clean Ru(0001), C atom (bonded to H and 2 C, and to Ru of the surface) of intact adsorbed (benzene)(1,3-cyclohexadiene)ruthenium, at a coverage of 0.99/nm²; r2SCAN ΔSCF on r2SCAN+rVV10 geometries (remark: its lab check passed, but had no case like this; partly dissociated, with a bond stretched by over 18%; at best metastable, as a reacted form is lower); C 1s binding energy (referenced to the Fermi level, calibrated to one measured line) 283.66 eV
TiSi2(001) (Strukturbericht C54, clean surface), C atom (bonded to 3 H and C) of intact adsorbed EtOH, at a coverage of 0.64/nm²; PBEsol ΔSCF on r2SCAN+rVV10 geometries (remark: its lab check passed, but had no case like this; the thin slab distorts; the surface is metastable, as it has a lower form; the hole is probably overscreened in this small cell); C 1s binding energy (referenced to the Fermi level, calibrated to one measured line) 286.03 eV
α-cristobalite SiO2(101) with 4.9 single silanols per nm², C atom (in C6H16NSi; bonded to 3 H and C; one of 2 alike) of the adsorbed product of the step O-H* + SiMe3(NEt2) → O-SiMe2(NEt2)* + CH4, coverage 0.61 per nm²; r2SCAN ΔSCF on r2SCAN+rVV10 geometries (remark: its lab check passed, but had no case like this; the product may have lower forms); C 1s core ionization energy (relative to the vacuum level of the surface with no adsorbate, calibrated using one experimental peak) 290.33 eV
clean Al(111), C atom (in CO; bonded to O, and to Al of the surface) of the adsorbed product of the step Ru(dmbd)(CO)3 → Ru(dmbd)(CO)2* + CO* (dmbd = 2,3-dimethylbutadiene), at a coverage of 0.91/nm²; PBEsol ΔSCF on r2SCAN+rVV10 geometries (remark: its lab check passed, but had no case like this; the product may have lower forms); C 1s binding energy (referenced to the Fermi level, calibrated to one measured line) 285.75 eV
bare Rh(111), C atom (in C4MoO4; bonded to O and Mo; one of 2 alike) of reacted Mo(CO)6 (split into C4MoO4 (on Rh) and 2 × CO (on Rh)), coverage 1.01 per nm²; r2SCAN ΔSCF on r2SCAN+rVV10 geometries (remark: its lab check passed, but had no case like this; other products may be lower); C 1s binding energy (referenced to the Fermi level, calibrated to one measured line) 285.10 eV
clean NiSi(010) (Pnma setting, b the shortest axis), C atom (bonded to 3 H and N; one of 2 alike) of intact adsorbed HNMe2, at a coverage of 0.89/nm²; RPBE ΔSCF on r2SCAN+rVV10 geometries (remark: its lab check passed, but had no case like this; the thin slab distorts; the surface is metastable, as it has a lower form); C 1s binding energy (referenced to the Fermi level, calibrated to one measured line) 286.30 eV
gaseous (tert-butylimido)tris(diethylamido)niobium (Nb(NtBu)(NEt2)3), C atom (bonded to 3 H and C; the higher in binding energy of 2 such; one of 6 alike), isolated molecular species; PBEsol ΔSCF on r2SCAN+rVV10 geometries (remark: its lab check passed, but lacked some of these elements); C 1s ionization potential (IP, relative to vacuum, aligned to one experimental line) 289.95 eV; carbon 1s core-electron binding energy shift (ΔCEBE) from C bonded to 4 H in gaseous CH4 -0.88 eV
gaseous 1,3-dimethylimidazol-2-ylidene (IMe), C atom (bonded to 3 H and N; one of 2 alike), isolated molecular species; r2SCAN ΔSCF on r2SCAN+rVV10 geometries; C 1s ionization potential (IP, relative to vacuum, aligned to one experimental line) 291.75 eV; carbon 1s core-electron binding energy shift (ΔCEBE) from C bonded to 4 H in gaseous CH4 0.91 eV; initial-state contribution to the C 1s core-level shift relative to C bonded to 4 H in gas-phase CH4 1.44 eV; final-state term of ΔBE(C 1s) vs. gas-phase CH4 (reference C bonded to 4 H) -0.53 eV
hydroxylated α-Al2O3(0001) surface with 15.3 bridging OH groups per nm², C atom (bonded to 2 H, C and Zn; one of 2 alike) of intact adsorbed ZnEt2, at a coverage of 0.73/nm²; HSE06 ΔSCF on r2SCAN+rVV10 geometries (remark: its lab check passed, but had no case like this); C 1s core ionization energy (relative to the vacuum level of the surface with no adsorbate, calibrated using one experimental peak) 287.87 eV
gaseous tetraisopropoxotitanium (Ti(OiPr)4), C atom (bonded to H, O and 2 C; one of 4 alike), isolated molecular species; r2SCAN ΔSCF on r2SCAN+rVV10 geometries; C 1s ionization potential (IP, relative to vacuum, aligned to one experimental line) 291.73 eV; carbon 1s core-electron binding energy shift (ΔCEBE) from C bonded to 4 H in gaseous CH4 0.89 eV; initial-state contribution to the C 1s core-level shift relative to C bonded to 4 H in gas-phase CH4 2.01 eV; final-state term of ΔBE(C 1s) vs. gas-phase CH4 (reference C bonded to 4 H) -1.12 eV
bare (110) face of RuAl, C atom (bonded to 3 H and N; one of 6 alike) of intact adsorbed HfCp(NMe2)3, at a coverage of 1.00/nm²; r2SCAN ΔSCF on r2SCAN+rVV10 geometries (remark: its lab check passed, but had no case like this; partly dissociated, with a bond stretched by over 18%; at best metastable, as a reacted form is lower); C 1s binding energy (referenced to the Fermi level, calibrated to one measured line) 285.48 eV
a-HfO2 (6.7 OH/nm²), C atom (bonded to 3 H and C) of intact adsorbed EtCOOH, at a coverage of 0.84/nm²; r2SCAN ΔSCF on r2SCAN+rVV10 geometries (remark: its lab check passed, but had no case like this; one small patch, and a learned potential made the glass); C 1s core ionization energy (relative to the vacuum level of the surface with no adsorbate, calibrated using one experimental peak) 290.18 eV
Mo(110), with half a layer of O in threefold hollows (2×1), C atom (bonded to H, 2 C and Co; one of 5 alike) of intact adsorbed CoCp(CO)2, coverage 0.89 per nm²; PBEsol ΔSCF on r2SCAN+rVV10 geometries (remark: its lab check passed, but had no case like this); C 1s binding energy (referenced to the Fermi level, calibrated to one measured line) 284.42 eV
bare a-InGaZnO4 surface, C atom (in C4H10Al; bonded to 3 H and C; C-C 1.54 Å) of reacted AlEt3 (split into C4H10Al (on O) and C2H5 (on Ga)), at a coverage of 0.86/nm²; r2SCAN ΔSCF on r2SCAN+rVV10 geometries (remark: its lab check passed, but had no case like this; one small patch, and a learned potential made the glass; other products may be lower); C 1s core ionization energy (relative to the vacuum level of the surface with no adsorbate, calibrated using one experimental peak) 290.25 eV
4H-SiC(0001) with a monolayer of OH (one on each top Si site), surface C atom (bonded to 4 Si; 2.3 Å below the surface's top heavy atom; one of 12 alike); r2SCAN ΔSCF on r2SCAN+rVV10 geometries (remark: an idealized termination); C 1s ionization potential (IP, relative to vacuum, aligned to one experimental line) 287.61 eV; C 1s binding energy shift relative to the substrate peak -0.05 eV; C 1s CLS in the initial-state approximation, relative to the substrate peak -0.25 eV; final-state (screening) contribution to the C 1s binding energy shift from the substrate line 0.20 eV
clean Co(0001), C atom (bonded to 3 H and S) of intact adsorbed MeSH, at a coverage of 1.19/nm²; RPBE ΔSCF on r2SCAN+rVV10 geometries (remark: its lab check passed, but had no case like this; at best metastable, as a reacted form is lower); C 1s binding energy (referenced to the Fermi level, calibrated to one measured line) 285.01 eV
bare (100) face of TaC, surface C atom (bonded to 6 Ta; 2.2 Å below the surface's top heavy atom; one of 13 alike); RPBE ΔSCF on r2SCAN+rVV10 geometries (remark: its lab check passed, but had no case like this); C 1s binding energy (referenced to the Fermi level, calibrated to one measured line) 283.45 eV; C 1s binding energy shift relative to the substrate peak 0.24 eV
gaseous (3-aminopropyl)triethoxysilane (APTES), C atom (bonded to 3 H and C; one of 3 alike), isolated molecular species; r2SCAN ΔSCF on r2SCAN+rVV10 geometries; C 1s ionization potential (IP, relative to vacuum, aligned to one experimental line) 290.28 eV; carbon 1s core-electron binding energy shift (ΔCEBE) from C bonded to 4 H in gaseous CH4 -0.56 eV; initial-state contribution to the C 1s core-level shift relative to C bonded to 4 H in gas-phase CH4 0.06 eV; final-state term of ΔBE(C 1s) vs. gas-phase CH4 (reference C bonded to 4 H) -0.62 eV
clean Ir(111), C atom (in CH3Al; bonded to 3 H and Al) of reacted AlHMe2 (split into CH3Al (on Ir), H (on Ir) and CH3 (on Ir)), at a coverage of 0.98/nm²; PBEsol ΔSCF on r2SCAN+rVV10 geometries (remark: its lab check passed, but had no case like this; other products may be lower); C 1s binding energy (referenced to the Fermi level, calibrated to one measured line) 283.34 eV
gaseous bis(tert-butyl)tellurium (Te(tBu)2), C atom (bonded to 3 C and Te; one of 2 alike), isolated molecule; r2SCAN ΔSCF on r2SCAN+rVV10 geometries (remark: its lab check passed, but lacked some of these elements); C 1s ionization potential (IP, relative to vacuum, aligned to one experimental line) 290.52 eV; carbon 1s core-electron binding energy shift (ΔCEBE) from C bonded to 4 H in gaseous CH4 -0.32 eV; initial-state contribution to the C 1s core-level shift relative to C bonded to 4 H in gas-phase CH4 1.64 eV; final-state term of ΔBE(C 1s) vs. gas-phase CH4 (reference C bonded to 4 H) -1.96 eV
(111)-oriented CoSi2 with a bare surface ending in the atomic planes Si, Co, Si, C atom (in C8H21N2Si; bonded to 3 H and C; one of 6 alike) of reacted SiH2(NHtBu)2 (split into C8H21N2Si (on Co and Si) and H (on Co and Si)), at a coverage of 0.91/nm²; PBEsol ΔSCF on r2SCAN+rVV10 geometries (remark: its lab check passed, but had no case like this; other products may be lower); C 1s binding energy (referenced to the Fermi level, calibrated to one measured line) 284.71 eV
β-Si3N4(0001) with 6.0 NH2 and 6.0 NH per nm², C atom (in C3H9Si; bonded to 3 H and Si; one of 3 alike) of the adsorbed product of the step N-H* + SiMe3Cl → N-SiMe3* + HCl, coverage 0.67 per nm²; r2SCAN ΔSCF on r2SCAN+rVV10 geometries (remark: its lab check passed, but had no case like this; the product may have lower forms); C 1s core ionization energy (relative to the vacuum level of the surface with no adsorbate, calibrated using one experimental peak) 288.44 eV
adsorbate-free In2O3(111) in the bixbyite structure, C atom (in C5H7O2; bonded to O and 2 C; one of 2 alike) of reacted acetylacetone (enol) (split into C5H7O2 (on In) and H (on O)), at a coverage of 0.56/nm²; HSE06 ΔSCF on r2SCAN+rVV10 geometries (remark: other products may be lower; less sure, as electrons probably drifted into a level that the hole pulls down); C 1s core ionization energy (relative to the vacuum level of the surface with no adsorbate, calibrated using one experimental peak) 292.48 eV
gaseous tetrakis(tert-butoxo)zirconium (Zr(OtBu)4), C atom (bonded to O and 3 C; one of 4 alike), isolated molecular species; r2SCAN ΔSCF on r2SCAN+rVV10 geometries (remark: its lab check passed, but lacked some of these elements); C 1s ionization potential (IP, relative to vacuum, aligned to one experimental line) 291.70 eV; carbon 1s core-electron binding energy shift (ΔCEBE) from C bonded to 4 H in gaseous CH4 0.86 eV; initial-state contribution to the C 1s core-level shift relative to C bonded to 4 H in gas-phase CH4 2.13 eV; final-state term of ΔBE(C 1s) vs. gas-phase CH4 (reference C bonded to 4 H) -1.27 eV
Ge(100)-(2×1), with one H on each dimer atom, C atom (in C6H18HfN3; bonded to 3 H and N; one of 6 alike) of the adsorbed product of the step Ge-H* + Hf(NMe2)4 → Ge-Hf(NMe2)3* + HNMe2, coverage 0.78 per nm²; PBEsol ΔSCF on r2SCAN+rVV10 geometries (remark: its lab check passed, but had no case like this; the product may have lower forms); C 1s core ionization energy (relative to the vacuum level of the surface with no adsorbate, calibrated using one experimental peak) 290.84 eV
clean W(110), C atom (bonded to O and Ru, and to 3 W of the surface; one of 3 alike) of intact adsorbed tricarbonyl(2,3-dimethylbutadiene)ruthenium, at a coverage of 0.88/nm²; r2SCAN ΔSCF on r2SCAN+rVV10 geometries (remark: its lab check passed, but had no case like this; at best metastable, as a reacted form is lower); C 1s binding energy (referenced to the Fermi level, calibrated to one measured line) 284.73 eV
bare cubic TaN(100), distorted, C atom (bonded to 3 F and C; one of 2 alike) of intact adsorbed hexafluoroacetylacetone (enol), coverage 0.65 per nm²; r2SCAN ΔSCF on r2SCAN+rVV10 geometries (remark: its lab check passed, but had no case like this; the thin slab distorts; the surface is metastable, as it has a lower form; the slab is probably too thin, so it may be 0.4 eV off); C 1s binding energy (referenced to the Fermi level, calibrated to one measured line) 292.35 eV
Si(100)-(2×1), with one H on each dimer atom, C atom (in C6H18N3Sn; bonded to 3 H and N; one of 6 alike) of the adsorbed product of the step Si-H* + Sn(NMe2)4 → Si-Sn(NMe2)3* + HNMe2, coverage 0.85 per nm²; HSE06 ΔSCF on r2SCAN+rVV10 geometries (remark: its lab check passed, but had no case like this; the product may have lower forms); C 1s core ionization energy (relative to the vacuum level of the surface with no adsorbate, calibrated using one experimental peak) 289.84 eV
OH-terminated anatase TiO2(001) (4.7 terminal OH nm⁻²), C atom (in C6H19N2Si, which has no bond to the surface; bonded to 3 H and Si; C-Si 1.86 Å) of reacted SiMe2(NMe2)2 (turned into C6H19N2Si (with H from the slab, with no bond to the surface)), at a coverage of 0.78/nm²; r2SCAN ΔSCF on r2SCAN+rVV10 geometries (remark: its lab check passed, but had no case like this; the real surface's full reconstruction is left out; other products may be lower); C 1s core ionization energy (relative to the vacuum level of the surface with no adsorbate, calibrated using one experimental peak) 291.01 eV
gaseous methoxytrimethylsilane (SiMe3(OMe)), C atom (bonded to 3 H and O), isolated molecular species; r2SCAN ΔSCF on r2SCAN+rVV10 geometries; C 1s ionization potential (IP, relative to vacuum, aligned to one experimental line) 292.14 eV; carbon 1s core-electron binding energy shift (ΔCEBE) from C bonded to 4 H in gaseous CH4 1.30 eV; initial-state contribution to the C 1s core-level shift relative to C bonded to 4 H in gas-phase CH4 1.73 eV; final-state term of ΔBE(C 1s) vs. gas-phase CH4 (reference C bonded to 4 H) -0.43 eV
bare (110) face of NiAl, C atom (bonded to 3 F and C; one of 2 alike) of intact adsorbed hexafluoroacetylacetone (enol), at a coverage of 1.08/nm²; r2SCAN ΔSCF on r2SCAN+rVV10 geometries (remark: its lab check passed, but had no case like this); C 1s binding energy (referenced to the Fermi level, calibrated to one measured line) 291.58 eV